Calculated properties

Task: estimate the r2SCAN result for BaZn(SO4)2 (P-3, trigonal).
Answer: n-type DOS effective mass 0.53 m_e, effective conduction band density of states (300 K) 9.6e+18 per cm³, energy offset of the second conduction band from the first 1.78 eV, effective hole mass 3.2 m_e, effective hole mass for density of states calculations 6.0 m_e and effective valence band density of states (300 K) 3.7e+20 per cm³